First-principles data

Within HSE06 + Boltzmann transport with a constant mean free path, MnP-type RhGe (r²SCAN geometry, b < a < c setting) (remark: not checked against measurements) is found to have a transverse orbital magnetoresistance Δρ/ρ (averaged over three axes, with field times mean free path at 100 T nm) of 1.4 %, a transverse orbital magnetoresistance Δρ/ρ (averaged over three axes, with field times mean free path at 1000 T nm) of 38 %, a longitudinal orbital magnetoresistance Δρ/ρ (averaged over three axes, with field times mean free path at 100 T nm) of 1.1 % and a longitudinal orbital magnetoresistance Δρ/ρ (averaged over three axes, with field times mean free path at 1000 T nm) of 32 %. LuPb3 (Pm-3m) (r2SCAN structure) was studied in r²SCAN + SOC + Boltzmann transport with a constant mean free path (remark: not checked against measurements), where its transverse orbital magnetoresistance Δρ/ρ (averaged over three axes, with field times mean free path at 100 T nm) equals 1.7 %, its transverse orbital magnetoresistance Δρ/ρ (averaged over three axes, with field times mean free path at 1000 T nm) equals 32 %, its longitudinal orbital magnetoresistance Δρ/ρ (averaged over three axes, with field times mean free path at 100 T nm) equals 1.3 % and its longitudinal orbital magnetoresistance Δρ/ρ (averaged over three axes, with field times mean free path at 1000 T nm) equals 21 %.